When ClHRa [P4/nmm, no. 129] is calculated with r2SCAN, the density is 5.68 g/cm³, the E_compound − E_competing phases is -41 meV atom⁻¹ and the cohesive energy is 3.48 eV/atom.
When Ag2Cd5In4Se12 [P21, no. 4] is calculated with HSE06, the computed energy gap is 1.5 eV.